Calculated properties

rhombohedral Li3Ni3TeO8 (R-3m), (0001) biaxial strain, ε = -0.8%; GGA-PBEsol; cell length a: 5.865 Å; c-axis lattice parameter: 14.61 Å; D_calc: 5.178 g/cm3; mean nearest-neighbor separation: 1.982 Å; min. Ni–1NN distance: 1.960 Å; d_max from Ni to its first coordination shell: 2.067 Å
HfZr2S6, two-dimensional structure, uniaxial strain ε_yy = +1.5%, y in-plane and ⊥ shortest lattice vector; GGA-PBEsol; cell length a: 3.611 Å; lattice parameter b: 19.08 Å; mean nearest-neighbor separation: 2.540 Å; thickness between the outermost atoms: 2.888 Å; min. Hf–1NN distance: 2.531 Å; d_max from Hf to its first coordination shell: 2.536 Å
hexagonal TaCo6Ge6 (P6/mmm), under uniaxial strain of +1% in the [1-100] direction; GGA-PBE; cell length a: 5.055 Å; c-axis lattice parameter: 7.736 Å; D_calc: 9.470 g/cm3; mean nearest-neighbor separation: 2.449 Å; min. Ta–1NN distance: 2.593 Å; d_max from Ta to its first coordination shell: 3.177 Å
Pd2GeIn (C222), at 5 GPa; r²SCAN; cell length a: 2.963 Å; lattice parameter b: 8.557 Å; c-axis lattice parameter: 5.270 Å; D_calc: 9.949 g/cm3; mean nearest-neighbor separation: 2.598 Å; min. Pd–1NN distance: 2.576 Å
monoclinic As4P3Cl3 (Pc), (001) biaxial strain, ε = +0.75%; PBE+D3(BJ); cell length a: 3.709 Å; lattice parameter b: 10.04 Å; c-axis lattice parameter: 13.25 Å; D_calc: 3.443 g/cm3; mean nearest-neighbor separation: 2.310 Å; min. Cl–1NN distance: 2.246 Å
Si5C4Ge (R3m); GGA-PBEsol; cell length a: 3.051 Å; c-axis lattice parameter: 44.46 Å; D_calc: 3.630 g/cm3; mean nearest-neighbor separation: 1.937 Å; min. C–1NN distance: 1.867 Å; d_max from C to its first coordination shell: 1.912 Å
trigonal NaLiNbO2 (P3m1), at a pressure of 2.5 GPa; GGA-PBE; cell length a: 2.916 Å; c-axis lattice parameter: 8.428 Å; D_calc: 4.141 g/cm3; mean nearest-neighbor separation: 2.108 Å; min. O–1NN distance: 1.946 Å; d_max from O to its first coordination shell: 2.298 Å
ilmenite CoMnO3, (0001) biaxial strain, ε = -0.8%; GGA-PBEsol (remark: not the ground state); cell length a: 4.811 Å; c-axis lattice parameter: 13.82 Å; D_calc: 5.819 g/cm3; mean nearest-neighbor separation: 1.900 Å; min. Mn–1NN distance: 1.883 Å; d_max from Mn to its first coordination shell: 1.927 Å; vs measured: unstrained CoMnO3 (ilmenite, R-3): a = 4.933, c = 13.71 Å (298 K)